compound; space group; case; functional; remark; CBM depth below vacuum [eV]; measured
MoNbS6V; -; neutral sulfur vacancy (next to 1 Nb and 2 V) in a sheet, 27-atom cell; HSE06; doubtful: the k-points may have missed a band edge, or a crossing of bands; 5.78; -
HfZrS4; C2/c; sheet, 2 layers; rev-vdW-DF2; -; 5.44; -
(110)-oriented Cu2S3Si surface; Cmc2_1, orthorhombic; 16.3 Å film; HISS; -; 3.46; -
SrH4N2; I41/amd; (001) surface, 10.9 Å film; HSE06; -; 1.36; -
(11-20)-oriented BeS2Se2Zn3 surface; R3m, rhombohedral; 3.8 Å film; r2SCAN; -; 2.87; -
(100)-oriented ordered PbSnS1.5Te0.5 surface; P-1, triclinic; 6.9 Å film; HSE06; doubtful: the cells may differ in a second way, such as a distortion that only some of them made, so their differences needn't come from the stated change; 4.67; -
AlPSSi; P3m1, trigonal; isolated sheet, 3 layers; rVV10; doubtful; 5.72; -
HfTiSi2O8; Immm; (001) surface, 9.6 Å film; HSE06; -; 5.53; -
(110)-oriented CaPZn surface; C2/m, monoclinic; 3.7 Å film; AM05; -; 2.82; -
(100)-oriented AgLaMgSi2 surface; I-4m2, tetragonal; 4.2 Å film; HSE06; doubtful; 2.99; -
CdGeO3 perovskite; Pnma; (100) surface, 10.6 Å film; mTASK; -; 3.03; -
(100)-oriented Cl5Fr2MoO surface; I4mm, tetragonal; 10.9 Å film; r2SCAN; -; 4.53; -
(010)-oriented AlCuSeTe surface; Cc, monoclinic; 16.3 Å film; HISS; -; 3.67; -
Br6CrMgRb; -; (11-20) slab, about 10 Å thick; TM; -; 5.23; -
Cu2HfSe3; P2_1/m, monoclinic; isolated sheet, 1 layer; HISS+SOC; -; 4.18; -
ordered Hf0.25Zr0.5Ti0.25S2; P2, monoclinic; isolated sheet, 2 layers; TPSS; -; 5.52; -
ordered MoS0.5Se1.5; Pmc2_1, orthorhombic; isolated sheet, 1 layer; r²SCAN+D3(BJ); doubtful; 4.23; -
CuTa2O6; P-1; (001) surface, 5.9 Å film; HSE06; not the ground state; 2.35; -
(11-20)-oriented CuKTe surface; P-6m2, hexagonal; 19.7 Å film; HSE06; -; 2.35; -
PtSe6SnV; Cm, monoclinic; isolated sheet, 2 layers; HSE06+D3(BJ); -; 5.76; -
(110)-oriented BaGaO5Ta surface; C2/c, monoclinic; 10.7 Å film; rev-vdW-DF2; -; 1.95; -
(11-20)-oriented ordered Sn0.2Ge0.8Se0.8Te0.2 surface; R3m, rhombohedral; 8.0 Å film; HSE06; -; 3.91; -
Ga3Al2P3Sb2; Imm2; (100) surface, 4.0 Å film; r2SCAN; -; 3.73; -
(11-20)-oriented SSc2Si surface; R-3m, rhombohedral; 3.7 Å film; r²SCAN+rVV10; -; 3.98; -
InSbSe; Pm; sheet, 2 layers; rVV10; doubtful; 3.92; -
(100)-oriented cobalt phosphoselenide surface; P2_1/c, monoclinic; 16.6 Å film; LDA; -; 4.98; -
(010)-oriented gallium oxide surface; Pbcn, orthorhombic; 5.0 Å film; HSE06; -; 4.63; Ga2O3 (C2/m): electron affinity = 4 eV
calcium chloride; -; (101) slab, about 14 Å thick, with Br for the outermost Cl; HISS; -; 1.95; -
(010)-oriented Ca2O6PbSn surface; P2_1/c, monoclinic; 11.6 Å film; HSE06; -; 4.82; -
(100)-oriented scandium(III) selenide surface; P2_1/m, monoclinic; 13.0 Å film; r2SCAN; -; 5.51; -
(11-20)-oriented CdMgSe3Zn surface; P3m1, trigonal; 4.2 Å film; LDA; -; 3.88; -
(001)-oriented Na3NbSe4 surface; I-43m, cubic; 18.4 Å film; r2SCAN; -; 4.36; -